r2SCAN+rVV10 run on TaAs4 (C2/c) finished: shear modulus = 44 GPa, E = 114 GPa
DFT-HSE06 run on CsTl4Al5Ge5O20 (P-4) finished: net spin moment = 0.00 μB/atom